Simulation summary

compound; symmetry; case; functional; substitution energy E_sub [eV]
elemental silicon (Si); Ia-3; substitutional W, 1 in 64; SevenNet-l3i5 (machine-learned potential); 1.0